{"compound": "tetragonal U₃Fe₂C₅", "space_group": "I4/mmm", "method": "r2SCAN", "plasma frequency [eV]": 2.48, "r.m.s. Fermi speed [×10⁵ m/s]": 1.77, "ρ_0 × λ [×10⁻¹⁶ Ω m²]": 17.2, "minimum unscreened plasma frequency [eV]": 1.23, "maximum plasma energy ħω_p [eV]": 2.91, "ρλ product along the best axis [×10⁻¹⁶ Ω m²]": 13.2}
{"compound": "Zr2Te2Se", "space_group": "P-3m1", "method": "r²SCAN+rVV10", "plasma frequency [eV]": 3.03, "r.m.s. Fermi speed [×10⁵ m/s]": 5.28, "ρ_0 × λ [×10⁻¹⁶ Ω m²]": 30.2, "minimum unscreened plasma frequency [eV]": 1.16, "maximum plasma energy ħω_p [eV]": 3.61, "ρλ product along the best axis [×10⁻¹⁶ Ω m²]": 21.6}
{"compound": "monoclinic Ni₃P₂", "space_group": "C2/m", "method": "r2SCAN", "plasma frequency [eV]": 4.56, "r.m.s. Fermi speed [×10⁵ m/s]": 4.61, "ρ_0 × λ [×10⁻¹⁶ Ω m²]": 11.7, "minimum unscreened plasma frequency [eV]": 3.81, "maximum plasma energy ħω_p [eV]": 4.99, "ρλ product along the best axis [×10⁻¹⁶ Ω m²]": 10.1}
{"compound": "monoclinic MgPd₈Te₂", "space_group": "C2/m", "method": "r2SCAN", "plasma frequency [eV]": 3.53, "r.m.s. Fermi speed [×10⁵ m/s]": 4.61, "ρ_0 × λ [×10⁻¹⁶ Ω m²]": 19.8, "minimum unscreened plasma frequency [eV]": 2.77, "maximum plasma energy ħω_p [eV]": 4.13, "ρλ product along the best axis [×10⁻¹⁶ Ω m²]": 15.3}
{"compound": "orthorhombic Ca₂Cu₅Ga₄", "space_group": "Fmmm", "method": "r2SCAN", "plasma frequency [eV]": 4.19, "r.m.s. Fermi speed [×10⁵ m/s]": 5.68, "ρ_0 × λ [×10⁻¹⁶ Ω m²]": 17.2, "minimum unscreened plasma frequency [eV]": 4.07, "maximum plasma energy ħω_p [eV]": 4.36, "ρλ product along the best axis [×10⁻¹⁶ Ω m²]": 15.2}
{"compound": "tetragonal Pt₆AuZn", "space_group": "P4/mmm", "method": "r2SCAN", "plasma frequency [eV]": 5.52, "r.m.s. Fermi speed [×10⁵ m/s]": 4.53, "ρ_0 × λ [×10⁻¹⁶ Ω m²]": 8.14, "minimum unscreened plasma frequency [eV]": 5.51, "maximum plasma energy ħω_p [eV]": 5.54, "ρλ product along the best axis [×10⁻¹⁶ Ω m²]": 8.11}
{"compound": "orthorhombic Sr₃Pd₂Al₂", "space_group": "Pbcm", "method": "r2SCAN", "plasma frequency [eV]": 2.01, "r.m.s. Fermi speed [×10⁵ m/s]": 2.61, "ρ_0 × λ [×10⁻¹⁶ Ω m²]": 35.3, "minimum unscreened plasma frequency [eV]": 1.30, "maximum plasma energy ħω_p [eV]": 2.57, "ρλ product along the best axis [×10⁻¹⁶ Ω m²]": 25.2}
{"compound": "tetragonal ZrVRh₆", "space_group": "P4/mmm", "method": "r2SCAN", "plasma frequency [eV]": 5.44, "r.m.s. Fermi speed [×10⁵ m/s]": 5.18, "ρ_0 × λ [×10⁻¹⁶ Ω m²]": 9.22, "minimum unscreened plasma frequency [eV]": 4.89, "maximum plasma energy ħω_p [eV]": 5.70, "ρλ product along the best axis [×10⁻¹⁶ Ω m²]": 8.40}
{"compound": "orthorhombic Mg₂PdCuGe₂", "space_group": "Ibam", "method": "r2SCAN", "plasma frequency [eV]": 5.30, "r.m.s. Fermi speed [×10⁵ m/s]": 7.03, "ρ_0 × λ [×10⁻¹⁶ Ω m²]": 12.8, "minimum unscreened plasma frequency [eV]": 4.89, "maximum plasma energy ħω_p [eV]": 5.59, "ρλ product along the best axis [×10⁻¹⁶ Ω m²]": 11.6}
{"compound": "Ca2Ir3CuSi4", "space_group": "P-4m2", "method": "r2SCAN", "plasma frequency [eV]": 4.25, "r.m.s. Fermi speed [×10⁵ m/s]": 4.65, "ρ_0 × λ [×10⁻¹⁶ Ω m²]": 13.6, "minimum unscreened plasma frequency [eV]": 2.73, "maximum plasma energy ħω_p [eV]": 4.83, "ρλ product along the best axis [×10⁻¹⁶ Ω m²]": 10.9}
{"compound": "hexagonal Sc₃Zr₂Si₃", "space_group": "P6₃/mcm", "method": "r2SCAN", "plasma frequency [eV]": 2.78, "r.m.s. Fermi speed [×10⁵ m/s]": 2.64, "ρ_0 × λ [×10⁻¹⁶ Ω m²]": 18.3, "minimum unscreened plasma frequency [eV]": 2.50, "maximum plasma energy ħω_p [eV]": 3.26, "ρλ product along the best axis [×10⁻¹⁶ Ω m²]": 13.8}
{"compound": "Hf2Ni2Pd", "space_group": "P4/mbm", "method": "r2SCAN", "plasma frequency [eV]": 3.58, "r.m.s. Fermi speed [×10⁵ m/s]": 3.49, "ρ_0 × λ [×10⁻¹⁶ Ω m²]": 14.4, "minimum unscreened plasma frequency [eV]": 3.08, "maximum plasma energy ħω_p [eV]": 4.42, "ρλ product along the best axis [×10⁻¹⁶ Ω m²]": 10.2}
{"compound": "trigonal Sn₃Sb₂Se₆", "space_group": "P3̄", "method": "r²SCAN+rVV10", "plasma frequency [eV]": 0.48, "r.m.s. Fermi speed [×10⁵ m/s]": 3.12, "ρ_0 × λ [×10⁻¹⁶ Ω m²]": 852, "minimum unscreened plasma frequency [eV]": 0.46, "maximum plasma energy ħω_p [eV]": 0.51, "ρλ product along the best axis [×10⁻¹⁶ Ω m²]": 740}
{"compound": "tetragonal YPd₂Al₂", "space_group": "I4/mmm", "method": "r2SCAN", "plasma frequency [eV]": 6.31, "r.m.s. Fermi speed [×10⁵ m/s]": 7.27, "ρ_0 × λ [×10⁻¹⁶ Ω m²]": 9.31, "minimum unscreened plasma frequency [eV]": 4.78, "maximum plasma energy ħω_p [eV]": 6.95, "ρλ product along the best axis [×10⁻¹⁶ Ω m²]": 7.53}
{"compound": "tetragonal TaNb₂Al₂", "space_group": "P4/mbm", "method": "r2SCAN", "plasma frequency [eV]": 3.55, "r.m.s. Fermi speed [×10⁵ m/s]": 4.95, "ρ_0 × λ [×10⁻¹⁶ Ω m²]": 20.2, "minimum unscreened plasma frequency [eV]": 2.57, "maximum plasma energy ħω_p [eV]": 4.95, "ρλ product along the best axis [×10⁻¹⁶ Ω m²]": 10.5}
{"compound": "Y2Ni5B4", "space_group": "C2/m", "method": "r2SCAN", "plasma frequency [eV]": 3.05, "r.m.s. Fermi speed [×10⁵ m/s]": 3.13, "ρ_0 × λ [×10⁻¹⁶ Ω m²]": 18.1, "minimum unscreened plasma frequency [eV]": 2.53, "maximum plasma energy ħω_p [eV]": 3.75, "ρλ product along the best axis [×10⁻¹⁶ Ω m²]": 12.1}
{"compound": "orthorhombic Ti₂Co₃Ni₃", "space_group": "Pmmm", "method": "r2SCAN", "plasma frequency [eV]": 3.33, "r.m.s. Fermi speed [×10⁵ m/s]": 3.93, "ρ_0 × λ [×10⁻¹⁶ Ω m²]": 20.8, "minimum unscreened plasma frequency [eV]": 3.18, "maximum plasma energy ħω_p [eV]": 3.41, "ρλ product along the best axis [×10⁻¹⁶ Ω m²]": 19.3}
{"compound": "orthorhombic Sc₁₁Ni₄Cu₉", "space_group": "Cmmm", "method": "r2SCAN", "plasma frequency [eV]": 3.62, "r.m.s. Fermi speed [×10⁵ m/s]": 3.50, "ρ_0 × λ [×10⁻¹⁶ Ω m²]": 14.2, "minimum unscreened plasma frequency [eV]": 2.78, "maximum plasma energy ħω_p [eV]": 4.58, "ρλ product along the best axis [×10⁻¹⁶ Ω m²]": 10.0}
{"compound": "Eu2Tc2O7", "space_group": "Fd-3m", "method": "r2SCAN", "plasma frequency [eV]": 0.60, "r.m.s. Fermi speed [×10⁵ m/s]": 0.43, "ρ_0 × λ [×10⁻¹⁶ Ω m²]": 77.5, "spin polarisation of the current [%]": 100}
{"compound": "tetragonal Ba₂Au₄InGa₃", "space_group": "P4̄m2", "method": "r2SCAN", "plasma frequency [eV]": 4.53, "r.m.s. Fermi speed [×10⁵ m/s]": 5.71, "ρ_0 × λ [×10⁻¹⁶ Ω m²]": 15.5, "minimum unscreened plasma frequency [eV]": 3.94, "maximum plasma energy ħω_p [eV]": 4.80, "ρλ product along the best axis [×10⁻¹⁶ Ω m²]": 12.8}
{"compound": "orthorhombic La₃Rh₂Pt₂Ge₄", "space_group": "Immm", "method": "r2SCAN", "plasma frequency [eV]": 2.77, "r.m.s. Fermi speed [×10⁵ m/s]": 3.30, "ρ_0 × λ [×10⁻¹⁶ Ω m²]": 24.2, "minimum unscreened plasma frequency [eV]": 2.33, "maximum plasma energy ħω_p [eV]": 3.45, "ρλ product along the best axis [×10⁻¹⁶ Ω m²]": 15.4}
{"compound": "tetragonal CaPd₂Sb₂", "space_group": "P4/nmm", "method": "r2SCAN", "plasma frequency [eV]": 4.18, "r.m.s. Fermi speed [×10⁵ m/s]": 6.28, "ρ_0 × λ [×10⁻¹⁶ Ω m²]": 18.6, "minimum unscreened plasma frequency [eV]": 3.73, "maximum plasma energy ħω_p [eV]": 4.39, "ρλ product along the best axis [×10⁻¹⁶ Ω m²]": 16.7}
{"compound": "tetragonal Ca₂In₈Bi", "space_group": "P4/mmm", "method": "r2SCAN", "plasma frequency [eV]": 5.21, "r.m.s. Fermi speed [×10⁵ m/s]": 7.67, "ρ_0 × λ [×10⁻¹⁶ Ω m²]": 14.8, "minimum unscreened plasma frequency [eV]": 5.06, "maximum plasma energy ħω_p [eV]": 5.51, "ρλ product along the best axis [×10⁻¹⁶ Ω m²]": 13.1}
{"compound": "Sc2TiP3", "space_group": "C2/m", "method": "r2SCAN", "plasma frequency [eV]": 3.76, "r.m.s. Fermi speed [×10⁵ m/s]": 5.11, "ρ_0 × λ [×10⁻¹⁶ Ω m²]": 18.5, "minimum unscreened plasma frequency [eV]": 3.61, "maximum plasma energy ħω_p [eV]": 3.92, "ρλ product along the best axis [×10⁻¹⁶ Ω m²]": 16.9}